r²SCAN+rVV10 gives C18H24N6O6S2 (P-1, No. 2) a H–N nearest-neighbor distance of 1.01 Å, a C–H nearest-neighbor distance of 1.08 Å, a C–N nearest-neighbor distance of 1.33 Å, a shortest C–C distance of 1.37 Å and an O–S nearest-neighbor distance of 1.46 Å. DFT (r2SCAN) gives Pt2IrGe4 (C2/m, No. 12) a shortest Ge–Ge distance of 2.50 Å, an Ir–Ge nearest-neighbor distance of 2.50 Å and a Pt–Ge nearest-neighbor distance of 2.50 Å.